* NaSTl (P3m1, #156): DFT-HSE06 (remark: doubtful: it includes the strain energy of another functional's geometry) energy of formation -0.70 eV/atom
* AlCaNi₃Zn (P2/m, #10): r²SCAN+rVV10 energy of formation -0.32 eV/atom